Computed values

When a t-Hf<sub>0.5</sub>Zr<sub>0.5</sub>O<sub>2</sub> (001) slab in vacuum (P42/nmc, 6 cation layers) (bare slab with cations ordered in alternating Hf and Zr planes, Miller indices for a 3.6 × 3.6 × 5.2 Å cell) is calculated with r²SCAN+rVV10 (remark: this method missed its lab check), the interlayer relaxation between cation layers 1 and 2 relative to the bulk (numbered from the surface, averaged over both faces) is 1.9 %, the interlayer relaxation between cation layers 2 and 3 relative to the bulk (numbered from the surface, averaged over both faces) is 0.9 % and the interlayer relaxation between cation layers 3 and 4 relative to the bulk (numbered from the surface, averaged over both faces) is 0.6 %. We ran r²SCAN+rVV10 on a free-standing (011) film of 4 cation layers cut from polar orthorhombic (Pca21) ZrO2 (polar axis c, bare, faces named by its polarization as cut) (remark: this method missed its lab check; the film left that phase as it relaxed, and what it became depends on the search) and found that its relaxation of the metal-layer spacing d_1,2 compared with the bulk crystal (first layer on the positive side of the polarization) is -39.8 %, its relaxation of the metal-layer spacing d_2,3 compared with the bulk crystal (first layer on the positive side of the polarization) is 47.4 % and its relaxation of the metal-layer spacing d_3,4 compared with the bulk crystal (first layer on the positive side of the polarization) is -39.9 %.